Simulation summary

Within DFT (r2SCAN), Sc3Hf2In3 in P63/mcm is found to have a formation energy of -0.3 eV/atom.
Within r2SCAN+rVV10, ordered RbTe0.5Se0.5 in Pmmn is found to have a density of 3.56 g/cm³, an energy above competing phases of 65 meV/atom and a cohesive energy of 2.73 eV/atom.